DFT results

Within r2SCAN, zinc blende magnesium telluride (+4.5% shear strain between [001] and [110]) is found to have a lowest zone-center optical phonon frequency (negative if imaginary) of 236.3 cm-1, an average ε_∞ of 4.968 and a directionally averaged long-wavelength refractive index of 2.229. Within PBEsol, Ge1 Si2 in I41/amd (+0.8% biaxial strain in the (001) plane) is found to have an average volume per atom of 21.0 Å3/atom. Nb1 Sb1 Ti1 in I4mm was studied in LDA, where its electronic density of states near the Fermi level (within about 0.2 eV) equals 0.650 states/eV per atom and its mean magnitude of the group velocity on the Fermi surface equals 3.575 10⁵ m/s. Au1 Cs1 Mn1 Te2 in Cmme was studied in PBEsol (remark: not the ground state), where its Debye characteristic temperature from elastic data equals 108.7 K. B2 P1 Sb1 in R3m was studied in r2SCAN+SOC, where its average volume per atom equals 14.8 Å3/atom. Within HSE06+D3(BJ), Nb1 Se4 Ti1 in P2/m (remark: without LO-TO splitting) is found to have a highest-frequency Γ mode without LO–TO splitting of 342 cm-1. Within MS2, Ag1 Mg1 Sr2 in P4/mmm is found to have a ΔE_f of -0.10 eV/atom. Within PET-OMAD-S (machine-learned potential), NbWMo2 in P4/mmm is found to have a ΔE_f of -0.08 eV/atom.